Calculated properties

Within r2SCAN, substitutional vanadium on the Nb site (next to 7 Mo and 1 Nb) in cubic Nb9Mo7 (space group Pm-3m, cubic) (1/18 substitution) is found to have a DOS within ~0.4 eV of E_F of 0.764 states/eV per atom.
Within HSE06, the neutral v_Y defect in tetragonal Y4ZrN5 (space group I4/m, tetragonal) (30 atoms per supercell) is found to have a DOS within ~0.4 eV of E_F of 0.001 states/eV per atom.
Within PBEsol, Cd substituting for V in CaV2O4 (space group Cmcm) (1 in 12) is found to have a DOS within ~0.4 eV of E_F of 0.522 states/eV per atom.
Ge substituting for Si in CaAlSi (space group I41md) (1 in 10) was studied in HSE06, where its DOS within ~0.4 eV of E_F equals 0.284 states/eV per atom.
The Nb_Sc defect in cubic ScAu2Zn (space group Fm-3m, cubic) (with 25% niobium) was studied in r2SCAN+SOC, where its DOS within ~0.4 eV of E_F equals 0.445 states/eV per atom.
trigonal Ca2LaSe3 (space group P-3m1, trigonal) was studied in PBEsol, where its DOS within ~0.4 eV of E_F equals 0.289 states/eV per atom.
The neutral La_Zr defect in monoclinic LaZrTaN3 (space group P21/m, monoclinic) (24 atoms per supercell) was studied in r2SCAN, where its DOS within ~0.4 eV of E_F equals 0.305 states/eV per atom.
Within r2SCAN+SOC, monoclinic Sn3GeSi2 (space group Cm, monoclinic) is found to have a DOS within ~0.4 eV of E_F of 0.057 states/eV per atom.
Within PBEsol, the neutral v_Ge defect in tetragonal Ti2Pd9Ge (space group P4/mmm, tetragonal) (48 atoms per supercell) is found to have a DOS within ~0.4 eV of E_F of 0.488 states/eV per atom.
Within HSE12s, the Mo_W defect (15-fold site) in orthorhombic W3CoB3 (space group Cmcm, orthorhombic) (1/18 substitution) is found to have a DOS within ~0.4 eV of E_F of 0.304 states/eV per atom.
Within HSEsol, the neutral H_i defect in trigonal W2TiMoS8 (space group P3m1, trigonal) (48 atoms per supercell) is found to have a DOS within ~0.4 eV of E_F of 0.100 states/eV per atom.
The W_Ir defect in L10 NbIr (1/16 substitution) was studied in optB88-vdW, where its DOS within ~0.4 eV of E_F equals 0.795 states/eV per atom.
Mo substituting for Ir in Sr5Ir3O12 (space group P-62m) (1 in 6) was studied in PBEsol (remark: doubtful: the cells may be in different spin or electronic states, so their differences needn't come from the stated change), where its DOS within ~0.4 eV of E_F equals 0.413 states/eV per atom.
fcc NpH2 was studied in PBEsol (remark: not the ground state), where its DOS within ~0.4 eV of E_F equals 1.502 states/eV per atom, its spin polarization near the Fermi level equals 76.78 % and its maximum atom-resolved spin moment equals 2.932 Bohr magnetons.
Within r2SCAN-L, cubic Zr2MoRh (space group Fm-3m, cubic) (remark: doubtful) is found to have a DOS within ~0.4 eV of E_F of 0.882 states/eV per atom.
Within r2SCAN+rVV10, tetragonal MgZrRuRh (space group P4mm, tetragonal) is found to have a DOS within ~0.4 eV of E_F of 0.443 states/eV per atom.
The Pb_Pd defect in monoclinic PdTe5 (space group P2/m, monoclinic) (1/4 substitution) was studied in vdW-DF3-opt1, where its DOS within ~0.4 eV of E_F equals 0.496 states/eV per atom.
Within optPBE-vdW, tetragonal ordered Mg0.5Zn0.5Sc (space group P4/mmm, tetragonal) is found to have a DOS within ~0.4 eV of E_F of 0.982 states/eV per atom.
Within HSE06, the neutral v_Ni defect (site 1 of 2) in tetragonal RuPtNi2Al4 (space group P4/mmm, tetragonal) (32 atoms per supercell) is found to have a DOS within ~0.4 eV of E_F of 0.276 states/eV per atom.
Within LDA, the Cd_Ti defect in cubic TiAl3 (with 11.1% cadmium) is found to have a DOS within ~0.4 eV of E_F of 0.479 states/eV per atom.
monoclinic VSn3SSe7 (space group Cm, monoclinic) was studied in BEEF-vdW, where its DOS within ~0.4 eV of E_F equals 0.405 states/eV per atom, its spin polarization near the Fermi level equals 40.59 % and its maximum atom-resolved spin moment equals 1.122 Bohr magnetons.
Within r2SCAN-L, the Hf_Ca defect in tetragonal CaPt4Si2 (space group P42/mnm, tetragonal) (1/4 substitution) is found to have a DOS within ~0.4 eV of E_F of 0.430 states/eV per atom.
Within WC, Sn substituting for Al (next to 4 Rh and 4 Ru) in Ru3RhAl4 (space group P4/mmm) (1 in 16) (remark: doubtful) is found to have a DOS within ~0.4 eV of E_F of 0.559 states/eV per atom.
orthorhombic Y2Ni4AlSi3 (space group C222, orthorhombic) was studied in HISS, where its DOS within ~0.4 eV of E_F equals 0.382 states/eV per atom.